Computed values

* Zn2LaPN4 (I-42m): DFT (r2SCAN) Bader partial charge averaged over La sites 1.96 e, Bader partial charge averaged over Zn sites 1.07 e, Bader partial charge averaged over P sites 3.52 e, Bader partial charge averaged over N sites -1.90 e
* AgNa6F12 (R-3): DFT (r2SCAN) Bader partial charge averaged over Na sites 0.91 e, Bader partial charge averaged over Ag sites 1.57 e, Bader partial charge averaged over F sites -0.59 e
* GaSr4As4 (P42/nmc): r2SCAN+rVV10 Bader partial charge averaged over Sr sites 1.42 e, Bader partial charge averaged over Ga sites 0.44 e, Bader partial charge averaged over As sites -1.53 e
* InHgRbBr4 (C2/m): r2SCAN+rVV10 Bader partial charge averaged over Rb sites 0.87 e, Bader partial charge averaged over Hg sites 0.01 e, Bader partial charge averaged over In sites 1.42 e, Bader partial charge averaged over Br sites -0.58 e
* PaCrGe2O8 (I-4m2): r2SCAN+U Bader partial charge averaged over Cr sites 2.01 e, Bader partial charge averaged over Pa sites 3.12 e, Bader partial charge averaged over Ge sites 2.46 e, Bader partial charge averaged over O sites -1.26 e
* iron-iodine boracite (Fe3B7O13I) (F-43c): r2SCAN+U Bader partial charge averaged over Fe sites 1.46 e, Bader partial charge averaged over B sites 2.43 e, Bader partial charge averaged over O sites -1.60 e, Bader partial charge averaged over I sites -0.59 e
* Sr5Ba3 (Cmmm): DFT (r2SCAN) Bader partial charge averaged over Ba sites 0.42 e, Bader partial charge averaged over Sr sites -0.25 e
* SnAu2La2 (Immm): DFT (r2SCAN) Bader partial charge averaged over La sites 1.49 e, Bader partial charge averaged over Au sites -1.21 e, Bader partial charge averaged over Sn sites -0.54 e
* V2Br5Cl (P1): r2SCAN+U+rVV10 Bader partial charge averaged over V sites 1.64 e, Bader partial charge averaged over Br sites -0.53 e, Bader partial charge averaged over Cl sites -0.62 e
* V3(PO4)2 (P21/c): r2SCAN+U Bader partial charge averaged over V sites 1.57 e, Bader partial charge averaged over P sites 3.86 e, Bader partial charge averaged over O sites -1.55 e
* PtAgBa2O6 (I4/m): DFT (r2SCAN) Bader partial charge averaged over Ag sites 1.01 e, Bader partial charge averaged over Ba sites 1.62 e, Bader partial charge averaged over Pt sites 1.92 e, Bader partial charge averaged over O sites -1.03 e
* SnK3Br6 (R-3): r2SCAN+rVV10 Bader partial charge averaged over K sites 0.85 e, Bader partial charge averaged over Sn sites 1.50 e, Bader partial charge averaged over Br sites -0.68 e
* Ba2(BO3)Cl (P-3m1): DFT (r2SCAN) Bader partial charge averaged over Ba sites 1.61 e, Bader partial charge averaged over B sites 2.39 e, Bader partial charge averaged over O sites -1.59 e, Bader partial charge averaged over Cl sites -0.84 e
* Eu7Cl2F12 (P-6): DFT (r2SCAN) Bader partial charge averaged over Eu sites 1.68 e, Bader partial charge averaged over Cl sites -0.82 e, Bader partial charge averaged over F sites -0.84 e
* Na5H7S4O18 (P-1): DFT (r2SCAN) Bader partial charge averaged over Na sites 0.91 e, Bader partial charge averaged over H sites 0.64 e, Bader partial charge averaged over S sites 4.06 e, Bader partial charge averaged over O sites -1.40 e
* tellurium (Te) (C2/m): r2SCAN+rVV10 Bader partial charge averaged over Te sites 0.00 e
* Zn2Cu15La2 (R-3m): DFT (r2SCAN) Bader partial charge averaged over La sites 1.50 e, Bader partial charge averaged over Cu sites -0.22 e, Bader partial charge averaged over Zn sites 0.14 e
* Rb3Cs3Te2Se4 (P-62m): r2SCAN+rVV10 Bader partial charge averaged over Cs sites 0.77 e, Bader partial charge averaged over Rb sites 0.79 e, Bader partial charge averaged over Te sites -0.77 e, Bader partial charge averaged over Se sites -0.79 e
* CdBiSb (P3m1): r2SCAN+rVV10 Bader partial charge averaged over Cd sites 0.18 e, Bader partial charge averaged over Bi sites 0.08 e, Bader partial charge averaged over Sb sites -0.25 e
* AgK2PS4 (P-1): r2SCAN+rVV10 Bader partial charge averaged over K sites 0.83 e, Bader partial charge averaged over Ag sites 0.39 e, Bader partial charge averaged over P sites 1.54 e, Bader partial charge averaged over S sites -0.90 e
* C4H8Cl3MnN (Cmc21): r2SCAN+rVV10 Bader partial charge averaged over N sites -1.06 e, Bader partial charge averaged over H sites 0.19 e, Bader partial charge averaged over Mn sites 1.41 e, Bader partial charge averaged over C sites 0.09 e, Bader partial charge averaged over Cl sites -0.75 e
* AlZnAg (P3m1): DFT (r2SCAN) Bader partial charge averaged over Ag sites -0.47 e, Bader partial charge averaged over Zn sites -0.20 e, Bader partial charge averaged over Al sites 0.66 e
* Cu2Mg3Sr2 (C2/m): DFT (r2SCAN) Bader partial charge averaged over Sr sites 1.21 e, Bader partial charge averaged over Mg sites 0.86 e, Bader partial charge averaged over Cu sites -2.50 e
* Co6Mn5As (Immm): DFT (r2SCAN) Bader partial charge averaged over Mn sites 0.51 e, Bader partial charge averaged over Co sites -0.36 e, Bader partial charge averaged over As sites -0.41 e